Calculated properties

wurtzite ZnO with Mg on 16.7% of the cation sites, (0001) film at -3% biaxial strain, one quasi-random Zn40Mg8O48 cell / LDA (remark: not checked against measurements) / piezoelectrically stiffened longitudinal sound velocity along the c axis: 7.39 km s⁻¹
gas-phase dissociative electron attachment e⁻ + AuMe(PMe3) → Au(PMe3)⁻ (as loosely held pieces) + CH3 / r²SCAN-D4//ωB97X-D3(BJ) (remark: not checked against measurements) / 0 K thermochemical threshold energy: 2.03 eV
pristine α-Al2O3(0001), reaction AlCl3(CO)* + CO(g) → AlCl3(CO)2* at a top Al atom (originally bonded to 3 O), in-plane supercell area: 1.37 nm2 / RPBE//r²SCAN+rVV10 (remark: not checked against measurements; a state may be metastable; the last uptake includes an O atom's return to its site) / reaction energy of the ligand uptake step: 0.83 eV
N-for-O substitution in amorphous In-Zn oxide with 2 In to every 1 Zn, O site originally coordinated by three In at 2.05, 2.11 and 2.13 Å, Fermi level at the CBM, relative to ½N2 and ½O2 / HSE06 (remark: a learned potential made the glass; not checked against measurements, and a related check on crystals missed; a single hole may be bound too weakly; one site in one model) / charged-state formation energy (q = 0): 4.47 eV
Sn in place of one Ta atom 1.2 Å below the Si-terminated TaSi2(10-12) surface, Sn relaxes off the site / RPBE on rescaled rev-vdW-DF2 geometries (remark: the same calculation in rev-vdW-DF2 missed its lab check on pure metals; reference state: metastable, as a structure with a displaced host atom lies lower) / segregation energy ΔE_seg referenced to a like site 4.2 Å beneath the surface (negative values favour this site): -3.16 eV
Zn on Al's site near the interface of amorphous Al2O3 on amorphous InGaZnO4, 1.6 Å into the amorphous Al2O3 from interface 1, at a site bonded to 4 O, Fermi level at the VBM of amorphous InGaZnO4, against hcp Zn and fcc Al / r2SCAN (remark: one site in one model; not converged with the cell's size; not checked against measurements) / ΔHf (q = -1): 5.25 eV
Ru atom inserted into amorphous GeSe2, defect charge 0, ensemble average over cells / r2SCAN (remark: not checked against measurements; a learned potential made the glass; a saddle is unconfirmed; the guest binds to a flaw of the glass in some cells; an electronic state is unsure; a lower path may be missing) / barrier to diffuse 10 Å from its lowest-energy site: 3.20 eV
amorphous In-Ga-Zn-O (In:Ga:Zn = 1:1:2), Zn atom (bonded to 4 O at 1.92 to 2.10 Å), melt-quench model no. 5, without defects / LAK on r²SCAN geometries (remark: such values missed their lab check; a learned potential made the glass) / electric quadrupole interaction constant C_Q(⁶⁷Zn): 24.2 MHz
fluorinated rutile SnO2(110) (9.3 F/nm²), reaction Sn* + 4 F* + Hacac(g) → Sn vacancy + SnF3(acac)(g) + HF(g) at a top Sn atom (originally bonded to 5 O and 1 F), in-plane supercell area: 1.29 nm2 / rev-vdW-DF2//r²SCAN+rVV10 (remark: r2SCAN+rVV10 missed its lab check on which materials etch; sensitive to the slab's thickness) / ΔE_overall per atom removed: 4.32 eV
reaction CoCp2* → Co(cyclo[CCHCHCHCH])(Cp)* + H* on Al/Co-terminated CoAl(110) / rev-vdW-DF2 (remark: this method missed its lab check; the program warned about an electronic state) / intrinsic activation energy of the surface step, from the adsorbed reactant: 0.08 eV
polar orthorhombic (Pca21) ZrO2 with Y on 6.25% of the cation sites and compensating vacancies on 1.56% of the O sites, (111) film at -3% biaxial strain, one quasi-random Zr30Y2O63 cell / r²SCAN+rVV10 / mass per unit volume: 6.132 g/cm3 / effective polar phonon frequency: 298 cm⁻¹
amorphous In-Ga-Zn-O (In:Ga:Zn = 4:1:1), O atom (bonded to 3 In and 1 Ga; 3.19 Å from the defect) at interstitial H (charge -1; as H on metal; nearest metals In at 1.7 Å, In at 2.1 Å, In at 3.1 Å, Ga at 3.2 Å and Ga at 3.4 Å) / HSE06 on r²SCAN geometries (remark: such values missed their lab check; a learned potential made the glass; usually not the lowest form at this charge; the sign means little, as η is near 1) / ¹⁷O QCC (C_Q): -3.56 MHz